Computed values

We ran RPBE on cubic MnGa4 in Im-3m, #229 and found that its magnetic moment is 0.00 Bohr magnetons per atom.